Task: estimate the DFT (PBEsol) result for rhombohedral Ba2SrRuSe6 (R-3).
Answer: formation energy from the elements -1.05 eV atom⁻¹

Task: estimate the PBEsol+D3(BJ) result for monoclinic Te2SbAsCl2 (Cm) (remark: doubtful: it includes the strain energy of another functional's geometry).
Answer: formation energy from the elements -0.41 eV atom⁻¹

Q: What does hybrid DFT (HSE06) give for cubic Ca2Rh (Fm-3m)?
A: The formation energy from the elements is -0.27 eV atom⁻¹.

Task: estimate the hybrid DFT (HSE06) result for monoclinic V3NiO8 (Cm).
Answer: formation energy from the elements -2.24 eV atom⁻¹

Q: What does r2SCAN-L give for SnPt2SeS2 (C2/m) (remark: doubtful: it includes the strain energy of another functional's geometry)?
A: The formation energy from the elements is -0.43 eV atom⁻¹.

Task: estimate the DFT (r2SCAN) result for orthorhombic La3Ag2NiGa2Sn (Imm2).
Answer: formation energy from the elements -0.52 eV atom⁻¹

Task: estimate the r2SCAN+D3(BJ) result for monoclinic C7H5Sb (Pc).
Answer: formation energy from the elements 0.32 eV atom⁻¹

Task: estimate the DFT (PBEsol) result for CuMoO4 (P2/c).
Answer: formation energy from the elements -1.53 eV atom⁻¹
In the lab, CuMoO4 (P-1) shows a formation enthalpy of -225 kcal/mol (298 K).

Q: What does DFT (LDA) give for tetragonal CrAl3 (I4/mmm)?
A: The formation energy from the elements is -0.13 eV atom⁻¹.
Measurements on CrAl3 (phase not stated) find a formation enthalpy of -12 kcal/mol (298 K).

Task: estimate the LAK result for orthorhombic SrMg2Pt (Cmcm) (remark: doubtful: it includes the strain energy of another functional's geometry).
Answer: formation energy from the elements -0.67 eV atom⁻¹

Q: What does MACE-MPA-0 (machine-learned potential) give for orthorhombic MoIr (Pmma)?
A: The formation energy from the elements is -0.29 eV atom⁻¹.

Q: What does SOGGA give for monoclinic Sn2Cd2Se3Te (C2/m)?
A: The formation energy from the elements is -0.39 eV atom⁻¹.

Task: estimate the PBEsol+SOC result for Na2Ga2GeSn (P-6m2).
Answer: formation energy from the elements -0.08 eV atom⁻¹

Task: estimate the DFT (PBEsol) result for trigonal MgGeTeO6 (P312).
Answer: formation energy from the elements -1.75 eV atom⁻¹

Task: estimate the PET-MAD-S 1.6 (machine-learned potential) result for trigonal Ag2PtF6 (P-3m1).
Answer: formation energy from the elements -1.46 eV atom⁻¹

Q: What does SCAN give for rhombohedral KRuO3 (R-3) (remark: doubtful: it includes the strain energy of another functional's geometry)?
A: The formation energy from the elements is -1.41 eV atom⁻¹.

Q: What does MACE-MPA-0 (machine-learned potential) give for orthorhombic Mn2CoNi4 (Imm2)?
A: The formation energy from the elements is 0.00 eV atom⁻¹.

Q: What does r2SCAN+D3(BJ) give for orthorhombic ZrMo3S8 (Imm2)?
A: The formation energy from the elements is -1.11 eV atom⁻¹.

Task: estimate the DFT (LDA) result for rhombohedral PtAuPb2 (R-3m) (remark: doubtful: it includes the strain energy of another functional's geometry).
Answer: formation energy from the elements 0.03 eV atom⁻¹

Task: estimate the r2SCAN+rVV10 result for rhombohedral RaSrSTe (R3m).
Answer: formation energy from the elements -2.18 eV atom⁻¹

Q: What does RPA@r2SCAN give for Pd2Sn (P63/mmc)?
A: The formation energy from the elements is -0.59 eV atom⁻¹.

Task: estimate the r2SCAN+rVV10 result for monoclinic NbWSe5 (P2_1/m).
Answer: formation energy from the elements -0.65 eV atom⁻¹

Q: What does DFT (PBEsol) give for orthorhombic InAl3PSb3 (Pmm2)?
A: The formation energy from the elements is -0.15 eV atom⁻¹.

Task: estimate the MACE-MPA-0 (machine-learned potential) result for tetragonal Cd2SnMg2Se5 (I4mm).
Answer: formation energy from the elements -0.75 eV atom⁻¹

Task: estimate the MACE-MPA-0 (machine-learned potential) result for tetragonal Zr2WSi2 (P4/mbm).
Answer: formation energy from the elements -0.73 eV atom⁻¹

Task: estimate the hybrid DFT (HSE06) result for rhombohedral Pt2HgSn4 (R-3m) (remark: doubtful: it includes the strain energy of another functional's geometry).
Answer: formation energy from the elements -0.43 eV atom⁻¹

Task: estimate the PBEsol+D3 result for triclinic BaSi7P10 (P1) (remark: doubtful: it includes the strain energy of another functional's geometry).
Answer: formation energy from the elements -0.33 eV atom⁻¹

Q: What does MACE-MPA-0 (machine-learned potential) give for MnCo2Bi3S6 (C2/m)?
A: The formation energy from the elements is -0.32 eV atom⁻¹.

Task: estimate the DFT (r2SCAN) result for hexagonal TiV2AlC2 (P6_3/mmc).
Answer: formation energy from the elements -0.77 eV atom⁻¹

Task: estimate the DFT (r2SCAN) result for orthorhombic MgBeZn3Se5 (Imm2).
Answer: formation energy from the elements -0.96 eV atom⁻¹

Task: estimate the AM05 result for tetragonal Hf3FeRh2 (P4/mmm) (remark: doubtful: it includes the strain energy of another functional's geometry).
Answer: formation energy from the elements -0.67 eV atom⁻¹

Task: estimate the DFT (r2SCAN) result for tetragonal Na2MgH4 (I4/mmm).
Answer: formation energy from the elements -0.28 eV atom⁻¹